Computed values

According to rev-vdW-DF2, PF adsorbed on Al/Co-terminated CoAl(110) (remark: this method missed its lab check) has an E_f [HF(g)/PH3(g)/H2(g) reference] of -2.01 eV.

According to HSE06, substitutional F at the O site in amorphous InGaZnO4 quenched at 3 K/ps (for EF at the conduction band minimum and ½F2 and ½O2 reservoirs, at the oxygen site formerly bound to indium at 2.06, 2.09 and 2.10 Å) (remark: a learned potential made the glass; not checked against measurements; one site in one model) has a charged-state formation energy (q = +1) of -0.89 eV and a charged-state formation energy (q = -1) of -0.27 eV.

At the RPBE//rev-vdW-DF2 level, atomic H adsorbed on Mo(321) precovered with 10.8 O per nm² (1.11 nm² cell) (remark: the same calculation in rev-vdW-DF2 missed its lab check on clean surfaces) shows a formation energy relative to H2(g) of -0.57 eV and a change in E_ads with respect to the pristine surface (positive = less strongly bound) of 0.12 eV.

According to r²SCAN+rVV10//rev-vdW-DF2, SiH2F adsorbed on Ru/Si-terminated CsCl-type RuSi(110) (remark: the same calculation in rev-vdW-DF2 missed its lab check) has an E_f [HF(g)/SiH4(g)/H2(g) reference] of -2.71 eV.

According to rev-vdW-DF2, cyclo[C(CH3)CH2CH2CH2CH2] adsorbed on Rh(111) (remark: this method missed its lab check; some starts fell apart, so it may be short-lived) has a ΔEf [CH4(g)/H2(g) reference] of 3.83 eV.

According to rev-vdW-DF2, SiOC(CH3)(CHC(CH3)(O))(ad) on the (011) face of IrSi ending in a layer of Si (b axis shortest, c axis longest) (remark: this method missed its lab check) has an E_f (vs. CH4(g), H2O(g), SiH4(g), H2(g)) of 2.56 eV.

According to DD-PBE0, one N atom replacing one O atom in amorphous In-Ga-Zn oxide (In:Ga:Zn atomic ratio 1:1:2) (O site, pre-defect bonds 1.84/1.88 Å to Ga and 1.97 Å to Zn, EF = EC, vs. ½N2 and ½O2) (remark: a learned potential made the glass; not checked against measurements, and a related check on crystals missed; a single hole may be bound too weakly; one site in one model) has a charged-state formation energy (q = 0) of 4.34 eV.

According to RPBE//rev-vdW-DF2, Ti(CH3CH(CH3)O)(CH3C(CH3)O) adsorbed on Si/Ti-terminated C54-TiSi2(131) (axes a < b < c) (remark: the same calculation in rev-vdW-DF2 missed its lab check) has a formation energy referenced to solid Ti and gas-phase CH4, H2O and H2 of 2.18 eV.

At the r2SCAN level, hydrogen interstitial close to the amorphous HfO2/amorphous SiO2 interface (within amorphous SiO2, 0.4 Å off interface 2, attached to 1 O in charge state q = +1, to 1 Si in charge state q = -1, electron chemical potential at the VBM of a-HfO2, H2 molecules as reference) (remark: one site in one model; not converged with the cell's size; its depth differs with its charge; not checked against measurements) shows a ΔHf (q = -1) of 3.14 eV.

According to DD-PBE0, O interstitial in an amorphous Ga-Zn mixed oxide (Ga:Zn = 5:1 by moles of metal) (at a site where it rests at charge 0 as a peroxide ion, with O bonded to Ga at 1.87 Å, and O bonded to Ga at 1.87 Å, Ga at 2.11 Å, Fermi level at the conduction band minimum, against ½O2) (remark: a learned potential made the glass; not checked against measurements, and a related check on crystals missed; a single hole may be bound too weakly; one site in one model; includes a lasting rearrangement of the glass) has a charged-state formation energy (q = -1) of -0.69 eV.

At the r2SCAN level, V_Ru–V_Ru divacancy in Ru in No. 194 (remark: this method missed its lab check on diffusion in compounds, but not in pure metals) shows a formation energy E_f of 5.46 eV.

At the optB88-vdW//rev-vdW-DF2 level, Ni(CH2CHCH) adsorbed on Al/Ni-terminated NiAl(110) (remark: the same calculation in rev-vdW-DF2 missed its lab check) shows an E_f [reference phases: Ni(s), CH4(g), H2(g)] of 3.83 eV.

At the r²SCAN+rVV10//rev-vdW-DF2 level, CH3CHC on Al-terminated θ-CuAl2(001) (remark: the same calculation in rev-vdW-DF2 missed its lab check) shows a ΔEf [CH4(g)/H2(g) reference] of 3.02 eV.

At the rev-vdW-DF2 level, Al(CH3CH(CH2)CH3)(N(CH3)2) adsorbed on Al-terminated Al3Ta(110) (remark: this method missed its lab check) shows a formation energy referenced to solid Al and gas-phase CH4, NH3 and H2 of 2.47 eV.

According to r2SCAN, one F atom replacing one O atom in amorphous In-Ga-Zn oxide (In:Ga:Zn atomic ratio 1:3:6) (O site, pre-defect bonds 1.82/1.90 Å to Ga and 2.02 Å to Zn, EF = EC, vs. ½F2 and ½O2) (remark: a learned potential made the glass; not checked against measurements; one site in one model; in a larger cell the conduction band may take its electrons; a lower form of another sort isn't counted) has a charged-state formation energy (q = -1) of 0.47 eV.

At the DD-PBE0 level, O interstitial in 2:3:1 (In:Ga:Zn) amorphous In-Ga-Zn oxide (at a site where it rests at charge 0 as a peroxide ion, with O bonded to Ga at 2.06 Å, Ga at 2.24 Å, In at 2.28 Å, and O bonded to In at 2.19 Å, In at 2.45 Å, Fermi level at the conduction band minimum, against ½O2) (remark: a learned potential made the glass; not checked against measurements, and a related check on crystals missed; one site in one model) shows a charged-state formation energy (q = 0) of 0.29 eV and a charged-state formation energy (q = -2) of -1.92 eV.